First-principles data

| formula | symmetry | system | method | result |
|---|---|---|---|---|
| Ti2AgCu (110) surface | P4mm | 6.7 Å film | DFT (PBEsol) | calculated band gap 0.00 eV |
| Sn2S3Se | Imm2 | - | DFT (PBE) | calculated largest energy gap near the Fermi level 0.726 eV; calculated HOMO-LUMO gap 0.726 eV |
| WMoS2Te2 | Cm | - | PBE+D3(BJ) | volume 20.4 Å3/atom |
| Ga2SbBi | R3m | - | r2SCAN meta-GGA | volume 30.4 Å3/atom |